Calculated properties

Q: What does r2SCAN+SOC give for Ti substituting for Ta in Ta2WMo2Si3 (space group C2/c) (1 in 8) (remark: doubtful: it includes the strain energy of another functional's geometry)?
A: The ΔE_sub is -0.50 eV.

Q: What does DFT (PBEsol) give for NaAg2Cl3 (space group I4/mmm)?
A: The bulk modulus K is 46 GPa.

Task: estimate the vdW-DF2 result for Ni7Zn intermetallic (space group Fm-3m).
Answer: N(E) within ~0.4 eV of EF 1.300 states/eV per atom, electron spin polarization in an energy window around EF -38.52 % and largest single-site spin moment (m_max) 0.456 μ_B

Task: estimate the HSE06 hybrid DFT result for a neutral In vacancy (site 3 of 3) in In3Ga4P6As (space group Cm) (28-atom cell) (remark: doubtful: the moment doesn't fit the electron count, so bands are partly filled on this k-mesh).
Answer: calculated widest DOS gap near the Fermi level EF 0.852 eV, calculated energy of the lowest unoccupied state relative to the highest occupied state 0.000 eV, total spin magnetic moment of the cell 2 μ_B and largest single-site spin moment (m_max) 0.465 μ_B

Q: What does MACE-MPA-0 (machine-learned potential) give for the (110) facet of Cr3Pd2 intermetallic (space group I4/mmm) (t_film = 7.8 Å)?
A: The surface formation energy is 1.48 J m-2.

Task: estimate the HSE06 hybrid DFT result for Ti_Ta in Ta3Fe intermetallic (space group Pm-3n) (substitution level 1/24).
Answer: N(E) within ~0.4 eV of EF 0.525 states/eV per atom

Q: What does PET-OMat-S (machine-learned potential) give for the potassium lithium manganese chloride KLiMnCl6 (space group P312) (remark: without LO-TO splitting)?
A: The highest Γ-point phonon frequency is 348 cm⁻¹.

Q: What does DFT (PBEsol) give for S_O in barium lutetium oxide BaLu2O4 (space group I41/amd) (substitution level 1/16)?
A: The ΔE_sub is 2.49 eV.

Task: estimate the DFT (PBEsol) result for the platinum telluride Pt8Te (space group I4/mmm).
Answer: ΔEf 0.01 eV per atom

Task: estimate the rVV10 result for neutral V_Ge (site 3 of 7) in ordered Sn0.125Ge0.875Se0.875Te0.125 (space group Pm) (32-atom simulation cell) (remark: doubtful: the result may have an error that comes from the set-up or the analysis).
Answer: average outward displacement of the defect's nearest neighbors 0.532 Å

Q: What does BEEF-vdW give for neutral In_Ag in Ca2AgIn intermetallic (space group Fm-3m) (vs. pure elements, 32 atoms/cell) (remark: doubtful: it includes the strain energy of another functional's geometry)?
A: The formation energy is -0.27 eV.

Q: What does DFT-LDA give for Sn_P (site 2 of 2) in Al7P4As3 (space group C2) (substitution level 1/8) (remark: doubtful: it includes the strain energy of another functional's geometry)?
A: The ΔE_sub is 2.74 eV.

Task: estimate the r2SCAN meta-GGA result for the silver gold aluminum antimonide Ag7AuAl2Sb (space group Cm).
Answer: Debye temperature (elastic) 206.6 K

Task: estimate the rev-vdW-DF2 result for a freestanding sheet of ZrP2O6F2 (space group P-3m1) (1L nanosheet).
Answer: ΔEf -2.82 eV per atom

Task: estimate the HSE06 hybrid DFT result for neutral V_Cd (next to 3 O and 1 S) in Cd2OS (space group P3m1) (36-atom simulation cell) (remark: doubtful).
Answer: calculated widest DOS gap near the Fermi level EF 0.833 eV and total spin magnetic moment of the cell 2 μ_B

Q: What does r2SCAN+D3(BJ) give for SnMo3S5Se3 (space group P3m1)?
A: The calculated energy of the lowest unoccupied state relative to the highest occupied state is 0.104 eV.

Task: estimate the optB88-vdW result for Pd_Zn in ZnTi2N MAX phase (substitution level 1/8).
Answer: N(E) within ~0.4 eV of EF 0.617 states/eV per atom

Task: estimate the rVV10 result for a freestanding sheet of aluminum bismuth selenide AlBiSe (space group P21/m) (1L nanosheet).
Answer: CBM depth below vacuum 3.45 eV

Q: What does r2SCAN meta-GGA give for Pd2AsSe (space group P21/c)?
A: The a is 7.968 Å, the lattice constant b is 6.302 Å and the unit-cell parameter c is 5.822 Å.

Q: What does DFT-LDA give for the (110) facet of cesium molybdenum oxide CsMoO3 (space group P21/m) (t_film = 8.0 Å)?
A: The ionization energy is 3.47 eV.

Task: estimate the r2SCAN meta-GGA result for Ni substituting for Cu in Pt7Cu (space group Fm-3m) (1 in 4) (remark: doubtful).
Answer: total spin magnetic moment of the cell 3.459 μ_B

Task: estimate the HSE06 hybrid DFT result for neutral V_Li in lithium manganese fluoride Li2MnF5 (space group C2/c) (vs. pure elements, 32 atoms/cell).
Answer: formation energy 5.08 eV

Q: What does DFT (PBEsol) give for BaSrHgBi2 (space group Cmc21)?
A: The mean atomic volume is 35.6 Å3/atom.

Q: What does PET-OMAD-S (machine-learned potential) give for ordered Cd0.2Hg0.2Mg0.3Zn0.3Se (space group Pm)?
A: The Hill-averaged shear modulus GH is 16.72 GPa, the Young's modulus (Voigt–Reuss–Hill average) is 45.25 GPa, the frequency of the highest optical mode at Γ in the computed cell is 295.6 cm⁻¹, the CdHgZn3Se5–CdHgMg3Se5 mixing energy (R3m endmembers as reference) is 4.350 meV/atom, the polycrystalline Poisson's ratio ν (Hill average) is 0.354 and the longitudinal sound velocity vl (polycrystalline) is 3.696 km s⁻¹.

Q: What does r2SCAN+D3(BJ) give for AgGeSeS2 (space group C2/m)?
A: The average layer spacing d_avg is 9.915 Å.

Task: estimate the DFT (PBEsol) result for the (100) surface of SrCaMgAsSb (space group Cmc21) (6.7 Å film).
Answer: CBM depth below vacuum 3.48 eV

Task: estimate the r2SCAN meta-GGA result for HgSbP (space group P3m1) (remark: doubtful: it relaxed to a cell whose proportions differ from the given one's by over 8%; without LO-TO splitting).
Answer: highest Γ-point phonon frequency 281 cm⁻¹

Task: estimate the SevenNet-l3i5 (machine-learned potential) result for the (001) facet of sodium rhodium fluoride NaRhF6 (space group Fm-3m) (t_film = 4.2 Å).
Answer: surface formation energy 0.12 J m-2

Task: estimate the HSE06 hybrid DFT result for a neutral Mg-on-La antisite (13-fold site) in SrMg4La5 (space group P4/mmm) (40-atom cell, from the pure elements) (remark: doubtful: it includes the strain energy of another functional's geometry).
Answer: formation energy 0.29 eV

Q: What does MACE-MPA-0 (machine-learned potential) give for the (100) facet of rubidium manganese mercury chloride Rb2MnHgCl6 (space group Fm-3m) (t_film = 10.8 Å) (remark: not the ground state)?
A: The surface formation energy is 0.14 J m-2.

Task: estimate the r2SCAN meta-GGA result for the (110) facet of Mn2CoZn intermetallic (space group F-43m) (t_film = 8.0 Å) (remark: doubtful: it includes the strain energy of another functional's geometry).
Answer: surface formation energy 1.53 J m-2

Q: What does HSE12s give for the (100) facet of Zr2Zn3 intermetallic (space group Fdd2) (t_film = 4.6 Å)?
A: The work function is 4.10 eV.